Calculated properties

Q: What does r2SCAN+rVV10 give for amorphous Ta72Si21Ti7 oxide (remark: a learned potential made the glass)?
A: The Born effective charge averaged over O atoms is -2.32 e, the Born effective charge averaged over Si atoms is 4.05 e, the Born effective charge averaged over Ta atoms is 5.96 e and the Born effective charge averaged over Ti atoms is 4.73 e.

Task: estimate the r2SCAN+rVV10 result for glassy Si₀.₅₆Al₀.₂₃B₀.₂₁O₀.₈₉N₀.₅₉ (remark: a learned potential made the glass).
Answer: Born effective charge averaged over Al atoms 2.81 e, Born effective charge averaged over B atoms 2.05 e, Born effective charge averaged over N atoms -2.13 e, Born effective charge averaged over O atoms -1.83 e and Born effective charge averaged over Si atoms 3.26 e

Q: What does r2SCAN+rVV10 give for glassy Hf₀.₇La₀.₃O₁.₁₁N₀.₅ (remark: a learned potential made the glass)?
A: The Born effective charge averaged over Hf atoms is 4.68 e, the Born effective charge averaged over La atoms is 4.29 e, the Born effective charge averaged over N atoms is -3.22 e and the Born effective charge averaged over O atoms is -2.67 e.

Q: What does r2SCAN+rVV10 give for glassy (SnO₂)₀.₄₆₇(In₂O₃)₀.₁₇₃(Ga₂O₃)₀.₁₆(SiO₂)₀.₂ (remark: a learned potential made the glass)?
A: The Born effective charge averaged over Ga atoms is 2.99 e, the Born effective charge averaged over In atoms is 3.30 e, the Born effective charge averaged over O atoms is -1.99 e, the Born effective charge averaged over Si atoms is 3.37 e and the Born effective charge averaged over Sn atoms is 4.00 e.

Q: What does r2SCAN+rVV10 give for glassy Ge₃₀Sb₈Te₂₇Se₃₅ (at.%) (remark: a learned potential made the glass)?
A: The Born effective charge averaged over Ge atoms is 2.28 e, the Born effective charge averaged over Sb atoms is 2.93 e, the Born effective charge averaged over Se atoms is -1.69 e and the Born effective charge averaged over Te atoms is -1.11 e.

Q: What does r2SCAN+rVV10 give for glassy Ta₂O₅–SiO₂ (81.8 mol% Ta₂O₅, 18.2 mol% SiO₂) (remark: a learned potential made the glass)?
A: The Born effective charge averaged over O atoms is -2.43 e, the Born effective charge averaged over Si atoms is 4.17 e and the Born effective charge averaged over Ta atoms is 6.15 e.

Task: estimate the r2SCAN+rVV10 result for glassy ZnO–SnO₂–Ga₂O₃ (78.4 mol% ZnO, 18.6 mol% SnO₂, 3.1 mol% Ga₂O₃) (remark: a learned potential made the glass).
Answer: Born effective charge averaged over Ga atoms 2.93 e, Born effective charge averaged over O atoms -2.07 e, Born effective charge averaged over Sn atoms 3.90 e and Born effective charge averaged over Zn atoms 2.13 e

Q: What does r2SCAN+rVV10 give for glassy Hf₀.₅₇Al₀.₄₃O₁.₂₅N₀.₃₅ (remark: a learned potential made the glass)?
A: The Born effective charge averaged over Al atoms is 2.90 e, the Born effective charge averaged over Hf atoms is 4.74 e, the Born effective charge averaged over N atoms is -2.86 e and the Born effective charge averaged over O atoms is -2.35 e.

Q: What does r2SCAN+rVV10 give for glassy La₂O₃–SiO₂ (78.6 mol% La₂O₃, 21.4 mol% SiO₂) (remark: a learned potential made the glass)?
A: The Born effective charge averaged over La atoms is 4.04 e, the Born effective charge averaged over O atoms is -2.51 e and the Born effective charge averaged over Si atoms is 3.06 e.

Task: estimate the r2SCAN+rVV10 result for glassy Ge₁₁Te₈Se₈₁ (at.%) (remark: a learned potential made the glass).
Answer: Born effective charge averaged over Ge atoms 2.39 e, Born effective charge averaged over Se atoms -0.39 e and Born effective charge averaged over Te atoms 0.70 e

Task: estimate the r2SCAN+rVV10 result for glassy Ge₂₉As₂₂Se₂₇S₂₂ (at.%) (remark: a learned potential made the glass).
Answer: Born effective charge averaged over As atoms 0.25 e, Born effective charge averaged over Ge atoms 2.28 e, Born effective charge averaged over S atoms -1.65 e and Born effective charge averaged over Se atoms -1.36 e

Task: estimate the r2SCAN+rVV10 result for glassy (HfO₂)₀.₅₂(SiO₂)₀.₃₂(SrO)₀.₁₆ (remark: a learned potential made the glass).
Answer: Born effective charge averaged over Hf atoms 4.61 e, Born effective charge averaged over O atoms -2.10 e, Born effective charge averaged over Si atoms 3.36 e and Born effective charge averaged over Sr atoms 2.60 e

Q: What does r2SCAN+rVV10 give for glassy In₂O₃-SnO₂ (molar ratio 73.9:26.1) (remark: a learned potential made the glass)?
A: The Born effective charge averaged over In atoms is 3.29 e, the Born effective charge averaged over O atoms is -2.16 e and the Born effective charge averaged over Sn atoms is 4.02 e.

Task: estimate the r2SCAN+rVV10 result for glassy (SiO₂)₀.₆₂₁(La₂O₃)₀.₂₄₂(ZrO₂)₀.₁₃₇ (remark: a learned potential made the glass).
Answer: Born effective charge averaged over La atoms 4.07 e, Born effective charge averaged over O atoms -2.07 e, Born effective charge averaged over Si atoms 3.24 e and Born effective charge averaged over Zr atoms 4.73 e

Task: estimate the r2SCAN+rVV10 result for glassy (HfO₂)₀.₈₂₄(Nb₂O₅)₀.₁₇₆ (remark: a learned potential made the glass).
Answer: Born effective charge averaged over Hf atoms 5.17 e, Born effective charge averaged over Nb atoms 5.88 e and Born effective charge averaged over O atoms -2.50 e

Task: estimate the r2SCAN+rVV10 result for glassy HfO₂–TiO₂–ZrO₂ (79 mol% HfO₂, 12 mol% TiO₂, 9 mol% ZrO₂) (remark: a learned potential made the glass).
Answer: Born effective charge averaged over Hf atoms 5.10 e, Born effective charge averaged over O atoms -2.55 e, Born effective charge averaged over Ti atoms 4.82 e and Born effective charge averaged over Zr atoms 5.21 e

Q: What does r2SCAN+rVV10 give for glassy (SiO₂)₀.₇₅₈(K₂O)₀.₁₈₆(Na₂O)₀.₀₅₆ (remark: a learned potential made the glass)?
A: The Born effective charge averaged over K atoms is 1.16 e, the Born effective charge averaged over Na atoms is 1.04 e, the Born effective charge averaged over O atoms is -1.59 e and the Born effective charge averaged over Si atoms is 2.96 e.

Q: What does r2SCAN+rVV10 give for amorphous As38Ge22Te40 (remark: a learned potential made the glass)?
A: The Born effective charge averaged over As atoms is 0.18 e, the Born effective charge averaged over Ge atoms is 1.87 e and the Born effective charge averaged over Te atoms is -1.12 e.

Q: What does r2SCAN+rVV10 give for amorphous Hf60Zr28Ti12 oxide (remark: a learned potential made the glass)?
A: The Born effective charge averaged over Hf atoms is 5.09 e, the Born effective charge averaged over O atoms is -2.52 e, the Born effective charge averaged over Ti atoms is 4.67 e and the Born effective charge averaged over Zr atoms is 5.14 e.

Task: estimate the r2SCAN+rVV10 result for amorphous Sb36As28Se36 (remark: a learned potential made the glass).
Answer: Born effective charge averaged over As atoms -0.11 e, Born effective charge averaged over Sb atoms 2.30 e and Born effective charge averaged over Se atoms -2.24 e

Task: estimate the r2SCAN+rVV10 result for glassy (HfO₂)₀.₇₁₈(La₂O₃)₀.₂₈₂ (remark: a learned potential made the glass).
Answer: Born effective charge averaged over Hf atoms 4.78 e, Born effective charge averaged over La atoms 4.20 e and Born effective charge averaged over O atoms -2.54 e

Q: What does r2SCAN+rVV10 give for amorphous Nb67W24Si9 oxide (remark: a learned potential made the glass; the cells have voids)?
A: The Born effective charge averaged over Nb atoms is 5.99 e, the Born effective charge averaged over O atoms is -2.20 e, the Born effective charge averaged over Si atoms is 3.95 e and the Born effective charge averaged over W atoms is 5.54 e.

Q: What does r2SCAN+rVV10 give for glassy Ge₂₂Sb₅Te₄₉Se₂₄ (at.%) (remark: a learned potential made the glass)?
A: The Born effective charge averaged over Ge atoms is 2.29 e, the Born effective charge averaged over Sb atoms is 3.13 e, the Born effective charge averaged over Se atoms is -1.64 e and the Born effective charge averaged over Te atoms is -0.55 e.

Q: What does r2SCAN+rVV10 give for glassy Si₁₅Sb₉Te₇₆ (at.%) (remark: a learned potential made the glass)?
A: The Born effective charge averaged over Sb atoms is 2.81 e, the Born effective charge averaged over Si atoms is 2.03 e and the Born effective charge averaged over Te atoms is -0.72 e.